First-principles data

TiZrGe$_2$Se$_2$ (P4mm) (constrained to the ZrTiSi$_2$Se$_2$ lattice) was studied in LDA, where its calculated band gap equals 0.00 eV. Within r²SCAN, Ir$_2$MnHf (Fm-3m) is found to have a density of states within about 0.2 eV of the Fermi level of 0.235 states/eV per atom, a mean Fermi velocity of 4.513 10⁵ m/s, a spin polarisation near the Fermi level of 76.31 %, a shear modulus (Hill average) of 68.76 GPa, a Young's modulus (Hill average) of 186.6 GPa and an elastic constant C11 of 253.7 GPa. RuHfGe (P-62m) was studied in r²SCAN, where its volume equals 16.2 Å³ per atom. Within HSE, Zn$_{11}$Ca$_2$Ba (Immm) (under +1.12% shear between [001] and [100]) is found to have a calculated band gap of 0.00 eV. Within Stillinger-Weber (force field), Zn$_2$HgTe$_3$ (Cm) (Imm2 site ordering) is found to have an energy relative to the Cc order of 0.162 meV/atom. Within r²SCAN, MgZrIrCo (P-43m) is found to have a net moment of 0.16 μB per atom. Ag$_3$IrSr$_4$ (R-3m) was studied in HSE, where its volume equals 28.5 Å³ per atom. Cu$_4$Pd$_3$Mn (Immm) was studied in MACE-MPA-0 (machine-learned potential), where its shear modulus (Hill average) equals 50.09 GPa, its Young's modulus (Hill average) equals 134.0 GPa, its Poisson's ratio (Hill average) equals 0.338, its longitudinal speed of sound in a polycrystal equals 4.625 km/s, its transverse speed of sound in a polycrystal equals 2.291 km/s and its elastic Debye temperature equals 320.2 K.